Calculated properties

Sn3ZnO4 (Cmmm, No. 65) was studied in DFT-r2SCAN, where its formation energy from the elements equals -0.89 eV atom⁻¹. Within DFT-PBEsol, K4Br3Cl (Im-3m, No. 229) is found to have a formation energy from the elements of -1.84 eV atom⁻¹. Within r²SCAN+D3(BJ), Zr2SiGe (Pmn21) is found to have a formation energy from the elements of -0.97 eV atom⁻¹. Co2Pt3CuAl6 (Pmm2, No. 25) was studied in DFT-PBE (remark: doubtful: it includes the strain energy of another functional's geometry), where its formation energy from the elements equals -0.67 eV atom⁻¹. HfSn (P213) was studied in DFT-PBE (remark: doubtful: it includes the strain energy of another functional's geometry), where its formation energy from the elements equals -0.24 eV atom⁻¹. Within DFT-PBE, Nb6CN2 (P-31m, No. 162) is found to have a formation energy from the elements of -0.84 eV atom⁻¹. Within DFT-PBEsol, InGaNSb (P3m1, No. 156) is found to have a formation energy from the elements of 0.10 eV atom⁻¹. YGe2SbTe5 (P3m1) was studied in rVV10, where its formation energy from the elements equals -0.46 eV atom⁻¹. TaWS4 (P-6m2, No. 187) was studied in DFT (LDA) (remark: doubtful: it includes the strain energy of another functional's geometry), where its formation energy from the elements equals -1.12 eV atom⁻¹. Within WC, WTeMo2O12 (Cm, No. 8) (remark: doubtful: it includes the strain energy of another functional's geometry) is found to have a formation energy from the elements of -1.73 eV atom⁻¹. FePd2Pt (Fmmm, No. 69) was studied in DFT-r2SCAN (remark: doubtful: it includes the strain energy of another functional's geometry), where its formation energy from the elements equals -0.20 eV atom⁻¹. Within PBE+D3(BJ), a sheet of InGaSeTe (R3m) (1 layer) is found to have a formation energy from the elements of -0.27 eV atom⁻¹.